{"compound": "Ga₂SeS", "space_group": "P3m1", "method": "HSE06+D3", "average volume per atom [A^3/atom]": 23.6}